compound, space group, functional, calculated target G0W0 bandgap for the scissors-shifted spectrum [eV], calculated G₀W₀ quasiparticle band gap [eV]
tetragonal TiAlLiO4, P4_122, G0W0 from r²SCAN, 5.54, 5.54
triclinic As8O11, P1, G0W0 from r²SCAN, 4.33, 4.33